First-principles data

GdY3O4F4 (Cm) by GGA-PBEsol => longitudinal sound speed in the polycrystalline material 6.201 km s⁻¹, polycrystalline transverse sound velocity 3.320 km s⁻¹, Debye temperature (elastic) 468.6 K
rhombohedral As4Te3 (R-3m), pressure: 1.5 GPa by r2SCAN+rVV10 => near-Fermi-level density of states (DOS, window half-width ≈ 0.2 eV) 0.098 states/eV per atom
rhombohedral Hf3SSe5 (R3) by HSEsol => theoretical bandgap 1.20 eV
tetragonal BaIr2As2 (I4/mmm) by HSE => frequency of the lowest Γ-point optical mode (negative values denote imaginary frequencies) 77.39 1/cm
cubic Cs2CdSnBr6 (Fm-3m) by HSE => mean atomic volume 37.3 A^3/atom
Pb2CdSnTe4 (P4mm), -1.6% biaxial strain in the (110) plane by r2SCAN+SOC => mean atomic volume 31.7 A^3/atom
cubic VCr7 (Pm-3) by SevenNet-0 (machine-learned potential) => Voigt–Reuss–Hill shear modulus 59.96 GPa, VRH Young's modulus 165.9 GPa, maximum zone-centre vibrational frequency of the computational cell 298.3 1/cm, ΔE_mix vs. Pm-3n Cr and Pm-3n V -55.46 meV atom⁻¹, ν_H 0.384, longitudinal sound speed in the polycrystalline material 6.654 km s⁻¹
cubic TaVMoRh (F-43m) by r²SCAN => crystal density 11.86 g cm⁻³, mean nearest-neighbour distance 2.696 Å, lattice parameter a 6.225 Å, avg. NN distance at the Rh site (8 neighbors) 2.696 Å
zinc-blende SiGe by GGA-PBEsol => bulk modulus B 81 GPa
hexagonal Ba2AuCuP2 (P-6m2) by r²SCAN => ρ_0λ along c 195.4 10⁻¹⁶ Ω m²
trigonal InSnGaF6 (P3) by HSE => electron effective mass m* 0.62 m₀
trigonal Zn2SSe (P3m1), pressure: 1 GPa by r²SCAN => theoretical smallest direct gap 2.150 eV
trigonal MgPd3Ag2 (P-3m1) by WC (remark: doubtful: it includes the strain energy of another functional's geometry) => ΔH_f -0.31 eV atom⁻¹
HgCd4S2Te3 (R3m) by GGA-PBEsol => ΔH_f -0.39 eV atom⁻¹
Mg2Pd3Sb (P-3m1), +2.4% biaxial strain in the (0001) plane by r2SCAN+SOC => near-Fermi-level density of states (DOS, window half-width ≈ 0.2 eV) 0.337 states/eV per atom, avg. in-plane stress (+ = tension) 4.656 GPa
KCu3O2 (P2) by r2SCAN+rVV10 => ΔH_f -0.71 eV atom⁻¹
monoclinic InAl2GaAsSb3 (Pm) by r²SCAN => frequency of the lowest Γ-point optical mode (negative values denote imaginary frequencies) 37.74 1/cm
tetragonal Hg2SnSiAs4 (I-42m) by r²SCAN => crystal density 6.698 g cm⁻³, mean nearest-neighbour distance 2.485 Å, lattice parameter a 5.854 Å, length of lattice vector c 12.27 Å, avg. NN distance at the Si site (4 neighbors) 2.390 Å
trigonal Sc3Pt2 (P-3m1) by PET-OMat-S (machine-learned potential) => frequency of the lowest Γ-point optical mode (negative values denote imaginary frequencies) 89.10 1/cm
monoclinic Ta5Cr (C2/m), uniaxially strained by +2% along [001], zero transverse strain by r2SCAN+rVV10 => near-Fermi-level density of states (DOS, window half-width ≈ 0.2 eV) 1.143 states/eV per atom, E(ε) − E(0) 5.917 meV atom⁻¹, σ (uniaxial, tension positive) 5.477 GPa
tetragonal magnesium germanium nitride (MgGeN2) (I-42d), pressure: 6 GPa by PET-OMat-S (machine-learned potential) => mean atomic volume 11.6 A^3/atom
monoclinic Na2SnZrSeS3 (Pm) by SevenNet-l3i5 (machine-learned potential) => Voigt–Reuss–Hill shear modulus 16.29 GPa, VRH Young's modulus 41.63 GPa, maximum zone-centre vibrational frequency of the computational cell 261.9 1/cm, formation energy referenced to the P2/m phases of Na2SnZrSe4 and Na2SnZrS4 0.611 meV atom⁻¹, ν_H 0.278, longitudinal sound speed in the polycrystalline material 3.753 km s⁻¹
In3Ga3As2Sb4 (P3m1) by SevenNet-l3i5 (machine-learned potential) => frequency of the lowest Γ-point optical mode (negative values denote imaginary frequencies) 21.43 1/cm
trigonal CaScCu2Pb2 (P-3m1) by HSE (remark: without LO-TO splitting) => top zone-centre optical mode 212 1/cm